Simulation summary

- ZrSiS in P4/nmm: TPSS (remark: doubtful: it includes the strain energy of another functional's geometry) ΔE_f -1.3 eV per atom